Formula, Symmetry, System, Method, Remark, ΔE_f [eV]
Zn₄SSe₃, "P3m1, #156", "neutral Se vacancy (V_Se) (site 2 of 3), pure-element reservoirs, 32-atom supercell", GGA-PBEsol, -, 3.50
Rb₂CrH₅, "P4/mmm, #123", "neutral Cr vacancy (V_Cr), pure-element reservoirs, 32-atom supercell", TM, not the ground state; doubtful: it includes the strain energy of another functional's geometry, 0.86